[PBEsol on rescaled r2SCAN geometries] one additional O atom incorporated in an amorphous W39Si23N38 matrix, single configuration, highest saddle point along the easiest infinite (percolating) pathway, Si/Si/N neighbours at 1.70/1.81/2.34 Å, no zero-point correction (remark: not checked against measurements; a most stable site has a host atom moved to another place, and a lower one may have been missed; for H in metallic glasses such barriers are mostly above the measured ones; a learned potential made the glass): activation energy of the diffusion coefficient = 2.74 eV
[ωB97M-V/C-PCM//B3LYP-D4] cleavage of the Si–O bond by aqueous OH⁻ in the Si(OSiH3)(OH)2-OSiH3 cluster model of SiO2, 1 further explicit water, etchant at 1 mol/L, associative path (remark: this method missed its lab check; the change with temperature is unreliable; with so few waters the barrier may be far off): log10 of the Eyring rate constant per bond (s⁻¹) at 80 °C and 1 M etchant = 5.8
[PBE0-D3(BJ)//ωB97X-D3(BJ)] post-reaction complex of the ligand exchange ZrHF3 + SiH4 → ZrH2F2 + SiH3F in the gas phase, in the singlet electronic state (remark: not checked against measurements): 298 K enthalpy referenced to the isolated reactants = 74.3 kJ/mol
[r2SCAN molecular dynamics] fluorinated monoclinic HfO2(-111), with 18.3 F per nm², after adding 6.1 HF per nm², one impact of a neutral 50 eV Ar atom, normal incidence at 0 K, aimed 0.1 Å off the highest Hf, the path missing an F 1.6 Å above the top by 1.11 Å and a second F 1.2 Å above the top by 1.72 Å (remark: the total energy wasn't well conserved; one trajectory, not a mean): total kinetic energy of the atoms remaining at the end of the 352 fs trajectory = 10.49 eV, end-of-run PE gain (after 352 fs) = 14.48 eV, cumulative energy removed by heat-bath damping at the end of the run (t = 352 fs) = 10.26 eV
[rev-vdW-DF2] CHCHCHCC adsorbed on the (10-11) facet of Ni2Al3 with Al as the terminating layer: closest C(ads)–Al(surf) contact = 1.98 angstrom, r_max(C–C), adsorbate-internal bonds = 1.44 angstrom, C-H bond length of the adsorbed species = 1.10 angstrom
[DD-PBE0 on HSE06 geometries] wurtzite aluminum nitride, tungsten-for-aluminum substitution (WAl), charge +2, spin 1/2, about Cs symmetry, nucleus: Al with 4 N at 1.86 to 1.95 Å, 3.21 Å from the atom with the most spin, mean of 2 alike (remark: the isotropic part lacks core polarization): a_iso(²⁷Al) = 9.03 MHz, ²⁷Al anisotropic hyperfine constant b (A∥ = a + 2b) = 1.08 MHz
[r2SCAN+rVV10] initially bare (110) surface of rutile SnO2 after exchanging 3.1 oxygen atoms per square nanometer for 2 bromine atoms apiece, 1.29 nm² surface cell (remark: sensitive to the slab's thickness): shift of the vacuum level from the unmodified surface, relative to the potential deep in the slab = 0.04 eV
[LAK on r2SCAN geometries] Ge-substituted InN (P63mc, In-site dopant fraction 6.25%, dopant concentration 2.0×10²¹ cm⁻³), neutral dopants in a periodic supercell, undoped r2SCAN lattice parameters, without SOC (remark: the same calculation in HSE06 missed its lab check): Fermi energy referenced to the VBM = 2.195 eV, increase in the optical absorption threshold energy = 2.106 eV, conduction-electron optical mass m_opt = 0.561 m0, bare plasma frequency ωp = 2.22 eV
[r2SCAN+rVV10//rev-vdW-DF2] the reaction SiHCl3* → SiCl3* + H* on Si-terminated tetragonal MoSi2(112) precovered with 14.5 F per nm², 1.24 nm² cell (remark: the same calculation in rev-vdW-DF2 missed its lab check on clean surfaces' barriers; the surface itself rearranges; the layer has a lower arrangement that the search missed; the layer rearranges into a higher form than its reference, and a lower one may exist; may include a further rebuilding of the surface): barrier height from the adsorbed reactant to the transition state = 1.65 eV
[LAK on r2SCAN geometries] am-Ga2O3, Ga atom (bonded to 5 O; 3.58 Å from the defect) at an O vacancy (charge +2; the missing O was bonded to 3 Ga; nearest metals Ga at 1.9 Å, Ga at 1.9 Å, Ga at 2.0 Å, Ga at 3.1 Å and Ga at 3.2 Å) (remark: such values missed their lab check; a learned potential made the glass): ⁷¹Ga QCC (C_Q) = -17.1 MHz
[rev-vdW-DF2] clean Rh(111) single-crystal surface, ordered monolayer of the phosphonic acid C6H7O3P (R-PO(OH)2 → RPO3H* + ½ H2, R = phenyl), molecular coverage 3.22 nm⁻², 1 per periodic cell (remark: this kind of calculation missed its lab check; such tilts were far too large): off-normal tilt of the molecular chains = 31 degrees
[r2SCAN+rVV10] Si(100)(2×1) with two Cl atoms per dimer (one on each Si), etch step Cl2(g) → Cl (held as an anion, near the surface but with no covalent bond to it) + Cl (on the site's own Si and its neighbour Ge), with the surface's Si-Ge parted (the first reaction of Cl2 near the Si-Ge back bond of (*Ge)2(*GeCl)SiCl; Ge in place of three of the site's Si neighbours), 1.18 nm² surface cell: scissile Cl–Cl bond length in the transition-state geometry = 2.11 angstrom